DFT (LDA) predicts that rhombohedral InGa₄PSb₄ (space group R3m) has a density of states within about 0.4 eV of the Fermi level of 0.078 states/eV per atom.

DFT (LDA) gives Sb_Ge in orthorhombic YGe (space group Pnma) (1 in 16) a density of states within about 0.4 eV of the Fermi level of 0.498 states/eV per atom.

DFT-r2SCAN gives Zn_Al (site 6 of 10) in trigonal Ag₃Al₅ (space group P3m1) (10% Zn) a density of states within about 0.4 eV of the Fermi level of 0.324 states/eV per atom.

DFT-PBEsol predicts that As_Si (next to 3 Co and 6 Zr) in monoclinic ZrCoSi (space group P2₁/m) (1 in 12) (remark: doubtful: the average over energy may be far from the value at the Fermi level itself, and can even change the other way) has a density of states within about 0.4 eV of the Fermi level of 0.722 states/eV per atom.

DFT-PBEsol gives Ag_Ni in monoclinic Ti₃NiGe₂Si₂ (space group Pm) (1 in 4) a density of states within about 0.4 eV of the Fermi level of 0.565 states/eV per atom.

rVV10 gives Ti substituting for In in Bi2Te3-type In2Te3 (space group R-3m) (1 in 14) a density of states within about 0.4 eV of the Fermi level of 0.417 states/eV per atom.

DFT-PBEsol predicts that CsCl-type CoSi (space group Pm-3m) has a density of states within about 0.4 eV of the Fermi level of 0.687 states/eV per atom, a spin polarisation near the Fermi level of -36.00 % and a largest spin moment on one atom of 0.494 μB.

DFT-PBEsol predicts that Ta substituting for Ti in Hf3TiC4 (space group C2/m) (1 in 6) has a density of states within about 0.4 eV of the Fermi level of 0.164 states/eV per atom.

DFT-r2SCAN predicts that Sc_Lu in hexagonal LuCo₃B₂ (space group P6/mmm) (1 in 6) has a density of states within about 0.4 eV of the Fermi level of 0.558 states/eV per atom.

DFT-HSE06 gives orthorhombic AgInS₂ (space group Pmn2₁) a density of states within about 0.4 eV of the Fermi level of 0.026 states/eV per atom.

r2SCAN+SOC gives trigonal Mg₆RhIn₂ (space group P31m) (remark: doubtful) a density of states within about 0.4 eV of the Fermi level of 0.353 states/eV per atom.

r2SCAN+D3(BJ)-ATM+SOC gives Nb substituting for Hf (8-fold site) in Hf5Sn3 (space group P63/mcm) (1 in 20) a density of states within about 0.4 eV of the Fermi level of 0.570 states/eV per atom.

DFT-r2SCAN predicts that Ta5Ga2C3 (space group R-3m) has a density of states within about 0.4 eV of the Fermi level of 0.251 states/eV per atom.

r2SCAN+rVV10 predicts that Zn_Mg (4-fold site) in trigonal Mg₂Ge (space group P31m) (1 in 18) has a density of states within about 0.4 eV of the Fermi level of 0.194 states/eV per atom.

DFT-HSE06 predicts that Cᵢ (q = 0) in tetragonal Ca₂RhPt₃Ga₄ (space group P-4m2) (30-atom cell) has a density of states within about 0.4 eV of the Fermi level of 0.359 states/eV per atom.

DFT-r2SCAN gives cubic Cs₂PbPdCl₆ (space group Fm-3m) a density of states within about 0.4 eV of the Fermi level of 0.367 states/eV per atom.

rVV10 gives Taᵢ (q = 0) in monoclinic TaPtTe₅ (space group P2₁/m) (28-atom cell) a density of states within about 0.4 eV of the Fermi level of 0.379 states/eV per atom.

DFT (LDA) predicts that LaScZn4 (space group F-43m) has a density of states within about 0.4 eV of the Fermi level of 0.759 states/eV per atom.

DFT-r2SCAN gives rhombohedral Sn₃BiTe₄ (space group R-3m) a density of states within about 0.4 eV of the Fermi level of 0.477 states/eV per atom.

DFT-r2SCAN predicts that rhombohedral Ni₃C has a density of states within about 0.4 eV of the Fermi level of 0.582 states/eV per atom.

AM05 gives NbAu5 (space group P2/m) a density of states within about 0.4 eV of the Fermi level of 0.780 states/eV per atom.

DFT-PBEsol predicts that a neutral Ag vacancy in AgSnF6 (space group P-1) (32-atom cell) has a density of states within about 0.4 eV of the Fermi level of 0.381 states/eV per atom.

DFT-PBEsol predicts that Ta_In in hexagonal Ni₃In (space group P6₃/mmc) (1 in 6) has a density of states within about 0.4 eV of the Fermi level of 1.137 states/eV per atom and a largest spin moment on one atom of 0.000 μB.

r2SCAN+rVV10 gives Ag_Ni (next to 4 Co, 4 Fe and 4 Ni) in tetragonal MnFeCo₂Ni₄ (space group P4mm) (1 in 16) a density of states within about 0.4 eV of the Fermi level of 0.702 states/eV per atom, a spin polarisation near the Fermi level of -53.91 %, a net spin moment of the cell of 49.95 μB and a largest spin moment on one atom of 3.572 μB.

TM predicts that orthorhombic MgIrZn₂ (space group Fmmm) has a density of states within about 0.4 eV of the Fermi level of 0.344 states/eV per atom.

DFT-PBEsol gives Hf_W in cubic ZrNbW₄ (space group F-43m) (1 in 16) a density of states within about 0.4 eV of the Fermi level of 0.514 states/eV per atom.

r2SCAN+SOC gives Nb_Ta in orthorhombic Ta₂Ru₅As (space group Pbam) (1 in 8) a density of states within about 0.4 eV of the Fermi level of 0.458 states/eV per atom.

LAK gives a neutral Pt interstitial in SrPt2O6 (space group P-31m) (27-atom cell) a density of states within about 0.4 eV of the Fermi level of 0.410 states/eV per atom.

DFT-PBEsol predicts that Te_Cu (site 2 of 2) in enargite Cu₃AsS₄ (1 in 12) has a density of states within about 0.4 eV of the Fermi level of 0.316 states/eV per atom.

optB88-vdW predicts that tetragonal Hf₂Pt₉Ga (space group P4/mmm) has a density of states within about 0.4 eV of the Fermi level of 0.377 states/eV per atom.

DFT-HSE06 predicts that BaPtZn4 (space group Pmma) has a density of states within about 0.4 eV of the Fermi level of 0.405 states/eV per atom.

rev-vdW-DF2 gives a neutral Ta-on-Si antisite in TaSiC2 (space group R3m) (28-atom cell) a density of states within about 0.4 eV of the Fermi level of 0.340 states/eV per atom.